crystal & case & theory & remark & XPS chemical shift ΔE$_b$ of the O 1s level relative to its mean in the defect-free film [eV] \\
\hline
reduced-density amorphous InGaZnO$_4$ (ρ = 5.24 g cm⁻³) & O atom (of a hydroxyl; neighbours Ga at 1.94 Å (which has 4 O), Zn at 2.11 Å (4 O), In at 2.24 Å (6 O); H at 0.974 Å; 0.97 Å from the defect) at interstitial H (charge +1; as a hydroxyl; nearest metals Ga at 2.3 Å, Zn at 2.6 Å, In at 2.6 Å, Zn at 3.1 Å and Zn at 3.4 Å) & LAK ΔSCF on r2SCAN geometries & a learned potential made the glass; without the cell's charged background, about 0.2 eV higher per unit of positive charge & 2.32 \\